First-principles data

* transition state of the gas-phase abstraction Ta((CH3)3CN)(N(CH3)2)3 + H → Ta(CH3C(CH2)(CH3)N)(N(CH3)2)3 + H2, on the S = 1/2 spin surface: ωB97X-D3(BJ) magnitude of the imaginary frequency 1369 cm-1, total Hirshfeld charge on the first reactant's atoms 0.05 e, net spin population on the first reactant's atoms 0.62
* Ir (space group Fm-3m), free-standing 0.77 nm thick (100) film, 4 atomic layers, with 6.7 H atoms/nm² adsorbed in an ordered layer on the top face: RPBE on rescaled r2SCAN geometries (remark: not checked against measurements) adsorption energy per H atom (against ½ H2, negative if bound, without zero-point energy) -0.58 eV
* substrate-free Hf$_{0.5}$Zr$_{0.5}$O$_2$ film 5 cation layers thick, cut parallel to the (111) plane of the monoclinic P21/c crystal, Hf/Zr alternating plane by plane, after adsorption of 4 HF per side per 49 Å² cell: one-shot HSE06 on r2SCAN+rVV10 orbitals and geometries (remark: this method missed its lab check; sensitive to the arrangement of H; the k-mesh can miss a band edge) ionisation energy (from the bulk band edge, face with the higher vacuum level) 8.29 eV, ionisation energy (from the bulk band edge, face with the lower vacuum level) 8.24 eV
* dried amorphous SiO2, with strained, exposed Si and 1.4 free OH per nm², C atom (in C4H8O; bonded to 3 H and C) of reacted butanal (inserted into a surface Si-O bond), coverage 0.69 per nm²: r2SCAN ΔSCF on r2SCAN+rVV10 geometries (remark: not checked against measurements; one small patch, and a learned potential made the glass; the surface is metastable, as it has a lower form; other products may be lower) core-level C 1s binding-energy shift (relative to C bonded to 3 H and C in gaseous butanal) -0.53 eV, initial-state part of the C 1s shift (relative to C bonded to 3 H and C in gaseous butanal) 0.18 eV, final-state (screening) part of the C 1s shift (relative to C bonded to 3 H and C in gaseous butanal) -0.71 eV
* InGaZnO$_4$ quenched into the amorphous state at 3 K ps⁻¹, O atom (bonded to 3 In and 1 Zn; 3.32 Å from the defect) at an O vacancy holding one H (charge +1; as H on metal; the missing O was bonded to 2 In and 1 Zn; nearest metals Zn at 2.1 Å, In at 2.1 Å, In at 2.1 Å, Ga at 3.0 Å and Zn at 3.5 Å): LAK on r2SCAN geometries (remark: such values missed their lab check; a learned potential made the glass) quadrupole coupling C_Q of ¹⁷O -2.66 MHz
* (01$\bar{1}$2) GaF$_3$ at the fivefold site, reaction Ga(HCOO)* + F* + HCOOH(g) → Ga(HCOO)2* + HF(g) at a top Ga atom (originally bonded to 5 F), 2.01 nm² supercell: HSE06-D3(BJ)//r2SCAN+rVV10 (remark: not checked against measurements; a state may be metastable) reaction energy of the ligand's uptake -0.20 eV
* Co (space group Fm-3m), free-standing 1.21 nm thick (100) film, 7 atomic layers: r2SCAN on rescaled PBEsol geometries density of states at the Fermi level 0.654 states/(eV atom)
* SiC (space group P6$_3$mc, no. 186), 4H, uniaxial tensile stress along [0001]: r²SCAN distance between the Si-C neighbours that the load stretches most (at 12.5% tensile strain) 2.152 Å, distance between the Si-C neighbours that the load stretches most (at 15% tensile strain) 2.237 Å, distance between the Si-C neighbours that the load stretches most (at 16.2% tensile strain) 2.282 Å, distance between the Si-C neighbours that the load stretches most (at 17.5% tensile strain) 2.331 Å